Simulation summary

gaseous ClF, name: chlorine monofluoride
functional: ωB97X-D3(BJ)
zero-point energy: 0.052 eV
harmonic wave number ν̃_harm: 832 cm⁻¹

wurtzite Al0.75Sc0.25N with La on 16.7% of the cation sites, (0001) film at -3% biaxial strain, one quasi-random Al28Sc12La8N48 cell
functional: LDA
remark: not checked against measurements
longitudinal acoustic velocity along c (open circuit): 7.86 km s⁻¹

ZnInGaO₄ (IGZO) (No. 160), Pt_Zn defect, ordered host, defect charge +2, spin moment 2 μ_B per defect, carrier scattering of phonons omitted, direction-averaged
functional: r2SCAN + T-matrix and Boltzmann transport
remark: this method missed its lab check on dopants that give free carriers; the defect's scattering is probably a little low; leaves out scattering by the defect's spin or reorientation; the real, disordered material conducts heat much less well
critical defect concentration for a 10% drop in κ_L at 300 K: 8.4e+18 cm⁻³
critical defect concentration for a 50% drop in κ_L at 300 K: 1.7e+20 cm⁻³

Ga₂O₃ in the amorphous phase, O atom (neighbours Ga at 1.77 Å (which has 4 O), Ga at 1.94 Å (3 O), Ga at 1.95 Å (6 O); 3.23 Å from the defect) at an O vacancy (charge 0; the missing O was bonded to 3 Ga; nearest metals Ga at 1.7 Å, Ga at 1.9 Å, Ga at 3.1 Å, Ga at 3.2 Å and Ga at 3.7 Å), spectrum broadened by 1 eV, photon energies calibrated using the experimental ZnO peak
functional: LAK with a full core hole on r2SCAN geometries
remark: such values missed their lab check; a learned potential made the glass; includes a lasting rearrangement of the glass
O K-edge XANES onset energy at σ = 0.25 Mb: 532.54 eV
normalized first moment of the O K-edge XAS spectrum over 528–548 eV: 539.15 eV
O K-edge XAS peak position (1st of 3 peaks): 535.3 eV
energy of the 2nd of 3 peaks in the O K-edge XANES: 537.8 eV
O K-edge photoabsorption peak location (no. 3 of 3): 545.9 eV

reaction TiBr₄(g) + 6 SiH₄(g) → TiSi₂(s) + 4 SiH₃Br(g) + 6 H₂(g)
functional: CCSD(T) with measured sublimation enthalpies and rev-vdW-DF2's formation energy of the solid
298 K reaction enthalpy: -0.82 eV

Si(100)-2×1 with the dangling bond of every dimer atom saturated by one F, etch step (*Si)2(*SiF)Si• + CH3Cl(g) → (*Si)2(*SiF)SiCl + CH3(g) (the dangling bond taking Cl from CH3Cl), A_cell = 1.18 nm²
functional: r2SCAN+rVV10
bond length d_Si–Cl in the product for the bond formed in the reaction: 2.06 Å

MoO₂(NH₃)Br* → MoO₂Br* + NH₃* on the Mo/N-terminated β-Mo₂N(001) surface
functional: rev-vdW-DF2
remark: this method missed its lab check
reaction barrier measured from the adsorbed reactant: 0.69 eV

ordered Hf₀.₅Zr₀.₅O₂ (No. 7), V_O defect, polar orthorhombic phase, alternating Hf/Zr (001) layers, charge state -2, O site coordinated by 2 Hf (2.13–2.25 Å) and 2 Zr (2.13–2.26 Å)
functional: r²SCAN
remark: the vacancy's electrons may be shared out unevenly
average partial charge from Bader analysis of 2 oxygen atoms 3.6 Å away from the defect center: -1.33 e
Bader atomic charge at a single O site (distance to defect centre: 3.9 Å): -1.33 e
Bader atomic charge at a single O site (distance to defect centre: 4.2 Å): -1.33 e